DFT results

CdAs2 in I4122, at 3 GPa; PET-OMAD-S (machine-learned potential); elastic stiffness constant C44: 31.91 GPa; ν_VRH: 0.355
orthorhombic Pt2CuZn in Pmmm; MACE-MPA-0 (machine-learned potential); bulk modulus B: 173 GPa
LiNbO3-type ZnSnO3 in R3c, +2.25% uniaxial strain along [0001], other dimensions held; r2SCAN (remark: without LO-TO splitting); highest-frequency Γ mode without LO–TO splitting: 679 cm⁻¹
tetragonal Ti4NbVSi4 in P4/m; HSE06; E_form: -0.8 eV/atom
cubic CdSn3Se4 in Pm-3m; r2SCAN; mass per unit volume: 6.225 g/cm³; mean nearest-neighbor separation: 2.968 Å; lattice parameter a: 5.937 Å; Cd–neighbour distance averaged over the 6 closest atoms: 2.968 Å; Sn–neighbour distance averaged over the 6 closest atoms: 2.968 Å
hexagonal BiTeF in P63mc; r2SCAN+D3(BJ); atomic volume: 27 Å³/atom
orthorhombic Hf2SeS in Imma; PET-OMat-S (machine-learned potential) (remark: without LO-TO splitting); highest-frequency Γ mode without LO–TO splitting: 295 cm⁻¹
tetragonal BaAuGaSn2 in I4mm; r2SCAN; atomic volume: 26 Å³/atom
hexagonal Sc3Cu2Zn3 in P-62m; r2SCAN+SOC; atomic volume: 17 Å³/atom
monoclinic Sr2TiZrO6 in C2/m; HSE06; calculated Eg^dir: 4.252 eV
hexagonal ScPt2In in P63/mmc; PBEsol (remark: without LO-TO splitting); highest-frequency Γ mode without LO–TO splitting: 210 cm⁻¹
Tl2HgSiSe4 in I-42m; MS2; calculated Eg^dir: 0.987 eV
tetragonal Ba2Ca2P2O in I4/mmm; r2SCAN; lowest ω_opt(Γ) (< 0 if imaginary): 72.45 cm⁻¹; directionally averaged lattice thermal conductivity κL at room temperature: 4.280 W m-1 K-1; in-plane (⊥ c) lattice thermal conductivity at room temperature: 5.092 W m-1 K-1; lattice contribution to the c-axis thermal conductivity at room temperature: 2.655 W m-1 K-1; average κL at room temperature (isotopically pure): 4.311 W m-1 K-1
monoclinic BSCl in P21/m; LDA; E_form: -0.8 eV/atom
hexagonal perovskite BaNiO3, -1% strain applied along the [0001] axis; HSE06; calculated bandgap: 3.3 eV
MgRh2PtB in P4/mmm; PBEsol; bulk modulus B: 199 GPa
Ni5SiAs in P4/mmm, +1% uniaxial strain along [001]; PBEsol; lowest ω_opt(Γ) (< 0 if imaginary): 147.8 cm⁻¹
wurtz-stannite MgCu2SiSe4; r2SCAN; lowest ω_opt(Γ) (< 0 if imaginary): 45.27 cm⁻¹; mean electronic dielectric constant ε∞: 7.040; direction-averaged n(0): 2.653
monoclinic Na2SnZrSe2S2 in P2/m; PBEsol; bulk modulus B: 41 GPa
monoclinic CdHg2In3Sb3S3 in Cm; HSE06; atomic volume: 31 Å³/atom
orthorhombic YTaN2O in Pmc21; PBEsol; total (electronic + ionic) dielectric constant: 43
orthorhombic MgCd2Te3 in Cmc21; r2SCAN (remark: without LO-TO splitting); highest-frequency Γ mode without LO–TO splitting: 248 cm⁻¹
triclinic Ta4Hf3NbC4 in P1; r2SCAN; bulk modulus B: 213 GPa
rhombohedral InGa4P2Sb3 in R3m; PBEsol; N(E) within ~0.2 eV of EF: 0.034 states/eV per atom